{"compound": "Cl-covered GaAs(110) at a coverage of 17.7 Cl atoms/nm², starting from the clean surface", "system": "1.35 nm² slab cell", "method": "r²SCAN+rVV10", "remark": "a rebuilt layer, which a real surface needn't reach; from a provisional projection", "mean ICOHP of the intact back bonds to As before the modification (lifted surface Ga bonded to 3 Cl of the added atoms) [eV]": -5.55, "mean ICOHP of the intact back bonds to As after the modification (lifted surface Ga bonded to 3 Cl of the added atoms) [eV]": -5.10}